Computed values

Within PBE, CdI2-type hafnium disulfide (under biaxial strain of +1.5% in the (0001) plane) is found to have a hole mass (harmonic mean over directions) of 0.656 m_e. Within PBEsol, O9Pb3SnTi2 (No. 123) (remark: doubtful) is found to have a hole mass (harmonic mean over directions) of 0.472 m_e. scandium aluminate (ScAlO3) (No. 155) (pressurized to 4 GPa) was studied in LDA (remark: doubtful), where its hole mass (harmonic mean over directions) equals 1.741 m_e. Within r2SCAN, ordered Ge0.25Si0.75O2 (No. 5) is found to have a hole mass (harmonic mean over directions) of 2.418 m_e.